DFT results

rev-vdW-DF2 gives indium bismuthide in P-6m2, #187 (-1% strain applied along the [0001] axis) an average band velocity magnitude at E_F of 9.297 10⁵ m/s.